Simulation summary

(0 1 0)-oriented orthorhombic TlNa4I5 surface (Immm), 13.2 Å thick film by hybrid DFT (HSE06) → surface energy 0.07 J/m2